CCHCHCHCC* → CCHCHCHC* + C* on Ru(0001) | RPBE//rev-vdW-DF2 | activation energy (Ea) relative to the adsorbed reactant state 0.65 eV
decomposition of chemisorbed or physisorbed AlH(CH2CHCH2) to surface-bound Al(CH2CHCH2) and H on Al/Ni-terminated NiAl(110) | r²SCAN+rVV10//rev-vdW-DF2 (remark: the same calculation in rev-vdW-DF2 missed its lab check) | activation energy (Ea) relative to the adsorbed reactant state 0.10 eV
SiH2Cl2* dissociation to SiHCl2* and H* on C54-phase TiSi2(131) with mixed Si/Ti termination (indexed with a < b < c) | rev-vdW-DF2 (remark: this method missed its lab check; it probably has a faster way to split) | activation energy (Ea) relative to the adsorbed reactant state 0.00 eV | apparent activation energy relative to the gas-phase reactant -1.65 eV
splitting of chemisorbed SiH2Cl2 into adsorbed SiHCl2 and a hydrogen adatom on Si-terminated NbSi2(10-12) | RPBE//rev-vdW-DF2 | activation energy (Ea) relative to the adsorbed reactant state 0.03 eV | apparent activation energy relative to the gas-phase reactant 0.01 eV
the reaction CH3CC* → CH3C* + C* on Ir(111) | r²SCAN+rVV10//rev-vdW-DF2 (remark: the same calculation in rev-vdW-DF2 missed its lab check; the saddle has no imaginary mode on a rigid slab; the barrier may be too low, as DFT didn't follow the whole path) | activation energy (Ea) relative to the adsorbed reactant state 0.73 eV
loss of one H atom from adsorbed CHC(CF3)O to the Rh(111) surface, leaving CC(CF3)O* and H* | rev-vdW-DF2 (remark: this method missed its lab check) | activation energy (Ea) relative to the adsorbed reactant state 0.52 eV
surface reaction SiHCl* → SiH* + Cl* on the Ni-terminated δ-Ni2Si(100) surface (axes b < a < c) | r²SCAN+rVV10//rev-vdW-DF2 (remark: the same calculation in rev-vdW-DF2 missed its lab check) | activation energy (Ea) relative to the adsorbed reactant state 0.27 eV
COH* -> CO* + H* on PtSi(011) with Si termination, in the b < a < c setting | RPBE//rev-vdW-DF2 (remark: the surface itself rearranges) | activation energy (Ea) relative to the adsorbed reactant state 0.67 eV